Calculated properties

r2SCAN+rVV10 run on initially bare MgO(100), after adsorbing 0.7 HBr per nm², 1.41 nm² cell (remark: from a provisional projection) finished: mean Br-Mg ICOHP (added Br bonded to 1 Mg) = -1.12 eV, mean Br-Mg bond order ICOBI (added Br bonded to 1 Mg) = 0.16